Calculated properties

orthorhombic In2AlN3(100) surface (space group Cmc21), film thickness 15.3 Å | PBEsol | electron affinity χ 4.44 eV
cubic aluminum antimonide (AlSb) (space group F-43m), (110)-oriented surface, film thickness 4.4 Å | PBEsol | calculated band gap E_g 1.35 eV [experiment: bulk AlSb (sphalerite, F-43m): band gap = 1.6 eV (298 K)]
rhombohedral ordered LiTa0.5Nb0.5O3 (space group R3), neutral F interstitial (F_i), 40-atom supercell | PBE | total magnetization of the cell 1 μB | maximum local spin moment 0.153 μB
orthorhombic FeAsCl (space group Pmn21) | PBEsol | cell length a 3.397 Å | cell length b 5.721 Å | lattice constant c 4.855 Å | theoretical density 5.851 g cm⁻³ | average nearest-neighbor distance 2.252 Å | minimum interatomic distance 2.242 Å
tetragonal Mg2AgSn2(001) surface (space group I41/amd), film thickness 5.2 Å | PBEsol | work function 4.03 eV
trigonal Ga2AlP3 (space group P3m1), Ge at the Ga position (Ge_Ga) (site 1 of 2), site fraction 1/8 | PBE (remark: doubtful: it includes the strain energy of another functional's geometry) | energy of substitution 1.49 eV
cubic CsKTeCl6 (space group F-43m) | HSE06 | calculated band gap E_g 3.49 eV
MoP (space group P63/mmc), (10-10) surface, 5.5 Å film | PBE | work function 4.73 eV